r2SCAN+rVV10 predicts that K₃AgZr₂Se₆ (C2/m) has a mean atomic volume of 26.3 A^3/atom.
r2SCAN predicts that Y₃Al₅ (Pnma) has a mean atomic volume of 22.1 A^3/atom.
r2SCAN+U gives NiSbF₅ (P1̄) a mean atomic volume of 14.0 A^3/atom.
r2SCAN predicts that La4ScZn (P4/mmm) has a mean atomic volume of 32.0 A^3/atom.